compound	space group	functional	result
NbPtGa	F-43m	DFT (r2SCAN)	calculated minimum direct band gap 0.74 eV; calculated SOC-corrected band gap 0.59 eV
NaPuW2O8	I-4	hybrid DFT (HSE06)	calculated minimum direct band gap 3.13 eV